At the scalar-relativistic r²SCAN level, an isolated neutral Zn–Ba atom pair (for the lowest state found, signed by the polarity of the barium end) shows a μ(R = 0.7 Å) of 1.27 D, a μ(R = 0.8 Å) of 2.26 D, a μ(R = 0.9 Å) of 3.07 D, a μ(R = 1 Å) of 4.22 D, a μ(R = 1.1 Å) of 5.20 D and a μ(R = 1.2 Å) of 5.92 D.
According to ωB97X-D3(BJ), gaseous HfCp2Cl has a total dipole moment of 3.23 D.
At the PBE0-D3(BJ) level, gaseous AlBr3(SMe2) shows a permanent dipole moment of 6.11 D, an energy of the highest occupied molecular orbital of -7.88 eV, a computed HOMO-LUMO separation of 7.18 eV, an E_ZPE of 214.1 kJ/mol, a standard molar entropy at 298 K of 469 J/(mol K) and a harmonic ν̃ of the most intense IR band of 468 cm-1.
At the ωB97X-D3(BJ) level, gaseous Mo(OSi(CH3)(OSiH3)2)(OH)Cl4 shows a total dipole moment of 3.84 D.
At the rev-vdW-DF2 level, gaseous Ga(C14H26N3)(Et)2 (C14H26N3 has SMILES CC(C)(C)NCc1ccc(CNC(C)(C)C)[n-]1) (from the crystal with space group P21/c, 4 formula units per primitive cell, hypothetical packing copied from the Al analogue) shows a permanent dipole moment of 2.45 D, a mean Ga-N bond length of 2.235 Å and a mean Ga-C bond length of 1.989 Å.
According to scalar-relativistic r²SCAN, an isolated neutral Sc–Zr atom pair (for the lowest state found, signed by the polarity of the zirconium end) has a μ(R = 0.6 Å) of 2.37 D, a μ(R = 0.7 Å) of 2.51 D, a μ(R = 0.8 Å) of 2.28 D, a μ(R = 0.9 Å) of 1.15 D, a μ(R = 1 Å) of 0.23 D and a μ(R = 1.1 Å) of 0.43 D.
At the ωB97M-V without VV10//ωB97X-D3(BJ) level, gaseous SeO2Br (name: bromodioxoselenium) shows a permanent dipole moment of 2.29 D.
According to PBE0-D3(BJ), gaseous [LiF]2 has a permanent dipole moment of 0.00 D, an energy of the highest occupied molecular orbital of -8.91 eV, a computed HOMO-LUMO separation of 8.46 eV, an E_ZPE of 18.8 kJ/mol, a standard molar entropy at 298 K of 261 J/(mol K) and a harmonic ν̃ of the most intense IR band of 674 cm-1.
According to PBE0-D3(BJ), gaseous W(vtms)(CO)5 (vtms: vinyltrimethylsilane) has a permanent dipole moment of 3.33 D, an energy of the highest occupied molecular orbital of -6.52 eV, a computed HOMO-LUMO separation of 4.84 eV, an E_ZPE of 519.2 kJ/mol, a standard molar entropy at 298 K of 648 J/(mol K) and a harmonic ν̃ of the most intense IR band of 2072 cm-1.
At the PBE0-D3(BJ) level, gaseous Mg(iBu)Cl shows a permanent dipole moment of 2.97 D, an energy of the highest occupied molecular orbital of -7.00 eV, a computed HOMO-LUMO separation of 6.02 eV, an E_ZPE of 318.6 kJ/mol, a standard molar entropy at 298 K of 383 J/(mol K) and a harmonic ν̃ of the most intense IR band of 616 cm-1.
At the PBE0-D3(BJ) level, gaseous Ru(chd)(CO)3 (chd: 1,3-cyclohexadiene) shows a total dipole moment of 2.64 D, a HOMO level of -6.57 eV, a computed HOMO/LUMO gap, ΔE(H-L) of 5.84 eV, a ZPVE of 396.4 kJ/mol and a standard molar entropy at 298 K of 462 J/(mol K).
At the rev-vdW-DF2 level, gaseous NbCl5, the monomer of Nb2Cl10 (from the crystal with space group P21/c, 2 formula units per primitive cell) shows a permanent dipole moment of 0.00 D and a lowest vibrational frequency in the harmonic approximation of 57 cm-1.
According to scalar-relativistic r²SCAN, an isolated neutral S–Rh atom pair (for the lowest state found, signed by the polarity of the rhodium end) has a μ(R = 0.25 Å) of -1.10 D, a μ(R = 0.3 Å) of -1.27 D, a μ(R = 0.35 Å) of -1.67 D, a μ(R = 0.4 Å) of -1.67 D, a μ(R = 0.45 Å) of -1.53 D and a μ(R = 0.5 Å) of 0.64 D.
According to scalar-relativistic r²SCAN, an isolated neutral Fe–Zr atom pair (for the lowest state found, signed by the polarity of the zirconium end) has a μ(R = 0.6 Å) of 0.69 D, a μ(R = 0.7 Å) of -0.10 D, a μ(R = 0.8 Å) of 0.43 D, a μ(R = 0.9 Å) of 1.13 D, a μ(R = 1 Å) of 1.46 D and a μ(R = 1.1 Å) of 1.59 D.
According to scalar-relativistic r²SCAN, an isolated neutral Mg–Fe atom pair (for the lowest state found, signed by the polarity of the iron end) has a μ(R = 0.45 Å) of 2.68 D, a μ(R = 0.5 Å) of 1.88 D, a μ(R = 0.6 Å) of 0.73 D, a μ(R = 0.7 Å) of -0.28 D, a μ(R = 0.8 Å) of -1.48 D and a μ(R = 0.9 Å) of -2.24 D.
According to PBE0-D3(BJ), gaseous BiCl (remark: spin-orbit coupling is treated only roughly) has a permanent dipole moment of 2.89 D, an energy of the highest occupied molecular orbital of -6.22 eV, a computed HOMO-LUMO separation of 3.29 eV, an E_ZPE of 2.0 kJ/mol, a standard molar entropy at 298 K of 255 J/(mol K) and a harmonic ν̃ of the most intense IR band of 336 cm-1.
According to PBE0-D3(BJ), gaseous BiCl2(OSiMe3) has a permanent dipole moment of 2.91 D, an energy of the highest occupied molecular orbital of -8.05 eV, a computed HOMO-LUMO separation of 6.23 eV, an E_ZPE of 307.5 kJ/mol, a standard molar entropy at 298 K of 502 J/(mol K) and a harmonic ν̃ of the most intense IR band of 909 cm-1.
At the ωB97X-D3(BJ) level, gaseous RhOCp shows a total dipole moment of 5.17 D.
At the ωB97X-D3(BJ) level, gaseous IrH(SiH3)Cl3 (remark: a ground state's spin is unsure; a species has a lower, rearranged form) shows a total dipole moment of 2.30 D.
According to PBE0-D3(BJ), gaseous Cu(mmp) (mmp: 1-methoxy-2-methyl-2-propoxo) has a permanent dipole moment of 4.23 D, an energy of the highest occupied molecular orbital of -5.69 eV, a computed HOMO-LUMO separation of 3.73 eV, an E_ZPE of 414.6 kJ/mol, a standard molar entropy at 298 K of 418 J/(mol K) and a harmonic ν̃ of the most intense IR band of 1155 cm-1.
At the ωB97M-V without VV10//ωB97X-D3(BJ) level, gaseous AsH(NH2) (name: amidohydridoarsenic) shows a permanent dipole moment of 1.32 D.
According to scalar-relativistic r²SCAN, an isolated neutral C–Si atom pair (for the lowest state found, signed by the polarity of the silicon end) has a μ(R = 1.3 Å) of 1.91 D, a μ(R = 1.4 Å) of 0.76 D and a μ(R = 1.5 Å) of 0.98 D.
At the ωB97M-V without VV10//ωB97X-D3(BJ) level, gaseous SiCl(OH) (name: chloro(hydroxo)silicon) shows a permanent dipole moment of 0.77 D.
At the ωB97X-D3(BJ) level, gaseous RuH(CH3)(tmm)(CO)2 (tmm: trimethylenemethane) (remark: a species has a lower, rearranged form) shows a total dipole moment of 1.89 D.